crystal & symmetry & functional & film extinction coefficient at 193 nm & Re(ñ) of the film at 193 nm \\
\hline
RbKBaYSe3I & P21/m & r2SCAN with the gap of HSE06, with independent particles & 1.17 & 2.21 \\